Simulation summary

Within r2SCAN+SOC, a neutral vacancy on the Pd sublattice (V_{Pd}) (site 2 of 3) in intermetallic La₂Pd₄InAl₃ [C222, No. 21] (30 atoms/cell) is found to have a DOS within ~0.4 eV of EF of 0.584 states/eV per atom.
Within r2SCAN, the intermetallic Ga₂SnBi₂(101) surface [I4/mmm, No. 139] (3.7 Å thick) (remark: doubtful) is found to have a DOS within ~0.2 eV of EF of 0.630 states/eV per atom.
Within PBEsol, a neutral vacancy on the Al sublattice (V_{Al}) in intermetallic MgPt₂Al [P4/mmm, No. 123] (vs. pure elements, 32 atoms/cell) is found to have an energy of formation of 2.05 eV.
The (110) surface of Tm2Si2O7 [C2/m] (5.3 Å film) was studied in r2SCAN (remark: not the ground state), where its EA equals 5.32 eV.
An In-on-Ga substitution (In_{Ga}) (site 4 of 5) in Al₃Ga₅N₅P₃ [P3m1, No. 156] (on 1 of 15 sublattice sites) was studied in HSE06, where its substitutional energy equals 1.83 eV.
the distrontium cerate(010) surface [Pbam, No. 55] (10.3 Å thick) was studied in PET-OMat-S (machine-learned potential), where its surface formation energy equals 0.78 J/m2.
Within HISS, a Li-on-Zn substitution (Li_{Zn}) in intermetallic Mg₅ZnGa₂ [P6₃/mmc, No. 194] (on 1 of 6 sublattice sites) is found to have a DOS within ~0.4 eV of EF of 0.234 states/eV per atom.
A Ge-on-Al substitution (Ge_{Al}) (13-fold site) in intermetallic Rh₂CuAl₈ [C2/m, No. 12] (on 1 of 24 sublattice sites) was studied in PBEsol, where its substitutional energy equals 0.33 eV.
Within vdW-DF-cx, Lu substituting for Mg (6-fold site) in Mg3Nb6O11 [P-3m1] (1 in 6) (remark: doubtful: it includes the strain energy of another functional's geometry) is found to have a substitutional energy of -0.67 eV.
The (100) surface of VMoRu [P4/nmm] (7.5 Å film) was studied in rev-vdW-DF2, where its vacuum work function equals 4.18 eV.
Within TM, a neutral Sc-on-Y antisite (Sc_{Y}) in yttrium scandium oxide (Y₂Sc₂O) [P4/mmm, No. 123] (vs. pure elements, 30 atoms/cell) (remark: doubtful: it includes the strain energy of another functional's geometry) is found to have an energy of formation of 0.32 eV.
Within LDA, a Mo-on-W substitution (Mo_{W}) (next to 5 S and 1 Te) in W₃S₄Te₂ [Cm, No. 8] (on 1 of 9 sublattice sites) (remark: doubtful: it includes the strain energy of another functional's geometry) is found to have a substitutional energy of -0.32 eV.
A freestanding sheet of In₄Se₃S [Pm, No. 6] (2 ML) was studied in HSE06+D3, where its theoretical min. direct gap equals 1.976 eV.
the intermetallic La₃RhAl₃Sn₂(101̄0) surface [P6̄2m, No. 189] (12.9 Å thick) was studied in r2SCAN, where its surface formation energy equals 0.86 J/m2.
Within HSE06, the (11-20) surface of LaRhGe [P63/mmc] (8.5 Å film) is found to have a theoretical E_gap of 0.00 eV.
Within r2SCAN+D4, a neutral vacancy on the Zn sublattice (V_{Zn}) (4-fold site) in Zn₃MgSi₂O₈ [Imm2, No. 44] (vs. pure elements, 28 atoms/cell) (remark: doubtful: it includes the strain energy of another functional's geometry) is found to have an energy of formation of 5.58 eV.